First-principles data

We ran r2SCAN meta-GGA on scandium monosilicide (Pnma, orthorhombic) and found that its interband ε2 averaged over 800–2500 nm is 22.
We ran r2SCAN meta-GGA on CrFe2Ir (I-4m2, tetragonal) and found that its interband ε2 averaged over 800–2500 nm is 38.